First-principles data

the (001) Cl6 Hg3 S2 Zr1 surface (space group P2_1/c) (Hg termination above SCl, from the bulk band edges) was studied in r²SCAN+rVV10, where its electron affinity equals 4.10 eV.
In_Zn in Te1 Zn1 (space group F-43m) (growth conditions most conducive to defect formation) was studied in r²SCAN+rVV10 with HSE06 band edges (remark: further charges may be stable), where its formation energy with Fermi level in mid gap equals 0.55 eV.